First-principles data

At the r²SCAN on r²SCAN+rVV10 geometries level, a surface Cu atom (bonded to 8 Cu, and to 2 C of the adsorbate; 0.1 Å above the adsorbate-free surface's top heavy atom; one of 2 alike) beside reacted MgCp2 (split into C5H5Mg (on Cu) and C5H5 (on Cu)) on bare Cu(100) (coverage 0.99 per nm²) (remark: other products may be lower) shows a net Bader charge of the copper atom in the ground state of 0.14 e and a final-state Bader charge of Cu, including the core-hole charge of 0.62 e.